Computed values

Formula & System & Theory & Remark & Reactant adsorption energy before reaction (negative means binding) [eV] & ΔE (separated reactants → separated products) [eV] & Reaction energy from the separated reactants to the adsorbed products, before desorption [eV] & Desorption energy of the gaseous reaction product [eV] \\
\hline
F-terminated Si(100)-(2×1), one F per dimer atom & etch step (*Si)2(*SiF)Si• + HBr(g) → (*Si)2(*SiF)SiBr + H(g) (the dangling bond taking Br from HBr), 1.18 nm² supercell & HSE06-D3(BJ)//r²SCAN+rVV10 with a ωB97M-V cluster correction & not checked against measurements & -0.31 & 0.23 & 0.27 & -0.04 \\
trimethylsilyl-passivated SiO2 (101) surface (α-cristobalite model) with 2.4 ≡Si-O-SiMe3 and 2.4 OH per nm² & etch step (*O)Si(CH3)3 + HCl(g) → (*O)SiCl(CH3)2 + CH4(g) (HCl replacing CH3), 1.63 nm² supercell & ωB97M-V//r²SCAN+rVV10 with a CCSD(T) cluster correction & not checked against measurements & -0.46 & -1.25 & -1.44 & 0.19 \\